First-principles data

MnCo$_{2}$Sn$_{3}$ [Cmmm, orthorhombic], (100) plane strained biaxially by +2%
functional: DFT (LDA)
magnetization M: 0.5 μB per atom